Simulation summary

r2SCAN+rVV10 predicts that a C atom (bonded to H and 2 C; one of 4 alike) of intact adsorbed HfCp2Cl2 on hydroxylated monoclinic ZrO2(-111), with 4.5 bridging OH per nm² (coverage 0.75 per nm²) (remark: partly dissociated, with a bond stretched by over 18%; at best metastable, as a reacted form is lower; a bond of the surface opens) has a carbon–hydrogen bond length of 1.08 Å, a smallest bonded C–C distance of 1.37 Å, a length of the longest carbon–carbon bond of 1.43 Å and a Δz above the uppermost heavy atom of the adsorbate-free surface of 3.0 Å. r2SCAN+rVV10 gives a C atom (bonded to H, 2 C and Ir; one of 5 alike) of intact adsorbed (1,3-cyclohexadiene)(methylcyclopentadienyl)iridium on adsorbate-free Ir(111) (adsorbed at an areal density of 0.98/nm²) (remark: partly dissociated, with a bond stretched by over 18%) a carbon–hydrogen bond length of 1.09 Å, a smallest bonded C–C distance of 1.42 Å, a length of the longest carbon–carbon bond of 1.51 Å, a carbon–iridium bond length of 2.23 Å and a Δz above the uppermost heavy atom of the adsorbate-free surface of 3.9 Å. r2SCAN+rVV10 predicts that a C atom (in C6H18SbSi2Zn; bonded to 3 H and Si; one of 6 alike) of the adsorbed product of the step O-ZnCl* + Sb(SiMe3)3 → O-Zn(Sb(SiMe3)2)* + SiMe3Cl (earlier: ZnCl2 binds at O-H and loses Cl as HCl) on α-cristobalite SiO<sub>2</sub>(101) slab with single (Q3) silanols at a coverage of 4.9 nm⁻² (adsorbed at an areal density of 0.61/nm²) (remark: the product may have lower forms) has a carbon–hydrogen bond length of 1.09 Å, a carbon–silicon bond length of 1.88 Å and a Δz above the uppermost heavy atom of the adsorbate-free surface of 4.3 Å. r2SCAN+rVV10 gives a C atom (bonded to H, 2 C and Hf; one of 5 alike) of intact adsorbed HfCp(NMe2)3 on clean (001)-oriented monoclinic HfO<sub>2</sub> surface (adsorbed at an areal density of 0.95/nm²) (remark: the surface is metastable, as it has a lower form; partly dissociated, with a bond stretched by over 18%; a bond of the surface opens) a carbon–hydrogen bond length of 1.08 Å, a smallest bonded C–C distance of 1.41 Å, a length of the longest carbon–carbon bond of 1.42 Å, a carbon–hafnium bond length of 2.55 Å and a Δz above the uppermost heavy atom of the adsorbate-free surface of 2.6 Å. r2SCAN+rVV10 predicts that a C atom (in a molecule with no bond to the surface; bonded to 2 H and 2 C; 1.5 Å above the adsorbate-free surface's top heavy atom) of intact adsorbed Ru(EtCp)2 on a-Si<sub>3</sub>N<sub>4</sub> with 4.3 NH<sub>2</sub> sites and 4.3 NH sites per nm² of surface (adsorbed at an areal density of 0.86/nm²) (remark: one small patch, and a learned potential made the glass; the surface is metastable, as it has a lower form) has a carbon–hydrogen bond length of 1.10 Å, a smallest bonded C–C distance of 1.50 Å and a length of the longest carbon–carbon bond of 1.52 Å.